Calculated properties

DFT (r2SCAN) predicts that Cl at an Al site of the [1-10] Σ3 (112) symmetric tilt grain boundary in ordered L1_2 Al3Sc (substituting on the most open Al site, one solute atom per 1.64 nm²) (remark: not checked against measurements) has a solute binding energy relative to a substitutional site in bulk Al3Sc, negative if bound of -1.27 eV.